| Formula | Space group | Case | Theory | Remark | Lowest optical phonon at the zone centre (negative if imaginary) [cm⁻¹] |
|---|---|---|---|---|---|
| niobium molybdenum telluride NbMoTe4 | - | ultrathin sheet | SevenNet-0 (machine-learned potential) | - | 49.90 |
| orthorhombic In3PAs2 | #25 | - | MACE-MPA-0 (machine-learned potential) | - | 38.70 |
| B2NAs | P-6m2 | - | GFN1-xTB (tight binding) | doubtful: it relaxed to a cell whose proportions differ from the given one's by over 8% | -428.1 |
| cubic cesium silver gallium fluoride Cs2AgGaF6 | #225 | - | PBE | - | 68.21 |